First-principles data

Ni$_{3}$V (Pmmn, #59), (001) surface, t$_{film}$ = 8.7 Å | LDA (remark: doubtful: it includes the strain energy of another functional's geometry) | surface energy per unit area 2.76 J m-2